At the PBEsol on r²SCAN+rVV10 geometries level, an unsupported (100) nanosheet comprising 8 cationic layers of t-ZrO$_{2}$ (P42/nmc) (indexed on a 3.6 × 3.6 × 5.2 Å cell, with 3 H2O taken up on each face per 37 Å² cell) (remark: not checked against measurements) shows a relative energy ΔE taking the bulk m-phase (P21/c) and isolated H$_{2}$O at 0 K as zero of 2.6 meV per cation and an energy of the uncleaved crystal above the bulk monoclinic phase (space group P21/c) of 78.7 meV per cation.
At the LDA on r²SCAN+rVV10 geometries level, a slab model of the monoclinic HfO$_{2}$ ($\bar{1}$01) surface (P21/c, free-standing, 8 cation layers) (with 1 H2O taken up on each face per 35 Å² cell) (remark: not checked against measurements) shows a relative energy ΔE taking the bulk m-phase (P21/c) and isolated H$_{2}$O at 0 K as zero of 213.1 meV per cation.